the reaction 29/4 Ni2Si(s) + NiCp(NO)(g) → 1/2 Ni31Si12(s) + 1/4 Si3N4(s) + 1/2 SiO2(s) + 15/4 C(s) + 5/4 CH4(g)
functional: optB88-vdW//rev-vdW-DF2
remark: this method missed its lab check, putting depositions too far uphill
reaction energy from total electronic energies: -7.83 eV
free energy of reaction, ΔG$_{r}$, at 200 °C and a partial pressure of 1 bar for each gas: -7.61 eV
free energy of reaction, ΔG$_{r}$, at 300 °C and a partial pressure of 1 bar for each gas: -7.56 eV
free energy of reaction, ΔG$_{r}$, at 400 °C and a partial pressure of 1 bar for each gas: -7.50 eV

ordered Hf$_{0.5}$Zr$_{0.5}$O$_{2}$ [Pc, monoclinic], (C$_\text{O}$ + H$_\text{i}$) complex, polar orthorhombic phase, Hf and Zr in alternate (001) planes, charge 0, spin 1/2, on the O site with 2 Hf and 1 Zr at a mean 2.11 Å, about C1 symmetry, nucleus: Zr with 6 O at 2.05 to 2.29 Å and 1 C at 2.30 Å, 2.3 Å from the atom with the most spin
functional: r2SCAN on HSE06 geometries
remark: this charge is never the stable one; the isotropic part is numerically unsure by about 3 MHz; the isotropic part lacks core polarization; in a test radical the isotropic part was over 25% off the all-electron value
⁹¹Zr isotropic hyperfine coupling constant: -55.0 MHz

anti-aligned ZrS$_{2}$-on-H-MoTe$_{2}$ bilayer in the AbA BaC registry, atomic planes listed from the bottom, A/B/C for anions, layers strained to share one in-plane unit cell
functional: LDA
remark: not checked against measurements; rough, as the gap is nearly or fully closed
vdW gap d$_{vdW}$ (atomic plane to atomic plane): 3.088 angstrom
Δφ (electrostatic potential in vacuum, above minus below): -463.9 mV
interlayer shear frequency ω$_{S}$ in the rigid-layer model: 14.3 cm⁻¹
out-of-plane rigid-layer mode frequency: 35.6 cm⁻¹

low-density amorphous structure of InGaZnO$_{4}$ at 5.53 grams per cubic centimetre, O atom (bonded to 1 In, 1 Ga and 1 Zn; 2.76 Å from the defect) at an O vacancy holding one H (charge -1; as H on metal; the missing O was bonded to 3 In and 1 Ga; nearest metals Ga at 1.9 Å, In at 2.6 Å, In at 2.7 Å, In at 3.1 Å and Ga at 3.2 Å)
functional: r²SCAN
remark: such values missed their lab check; a learned potential made the glass; metals trap two of the electrons, and in HSE06 such forms are almost never as stable as charge +1; includes a lasting rearrangement of the glass
NQCC C_Q for ¹⁷O: 4.44 MHz
η (EFG): 0.62